{"compound": "MgB2S4", "space_group": "I4/m", "method": "PBEsol", "volume [Å³ per atom]": 16.8}